Simulation summary

compound	space group	case	theory	result
tetragonal MgRuAs	P4/nmm, #129	Mn-for-Ru substitution (Mn_Ru), 1 out of 8	r²SCAN	substitution energy E_sub 0.2 eV
tetragonal barium zirconate (BaZrO3)	I4/mcm, #140	Ge-for-O substitution (Ge_O) (4-fold site), 1 out of 24	PBEsol	net spin magnetic moment per cell 2 μB; largest local spin magnetic moment μ_spin 0.652 μB